{"formula": "O2 adsorbed on α-cristobalite SiO2(101) with 4.9 Si-H per nm²", "case": "coverage 0.61 per nm², intact", "xc": "r2SCAN+rVV10", "remark": "at best metastable, as a reacted form is lower in r2SCAN+rVV10", "shortest adsorbate-surface O(ads)···Si(surf) contact (non-bonded) [Å]": 3.36, "largest change in O–O bond distance upon adsorption [Å]": 0.000}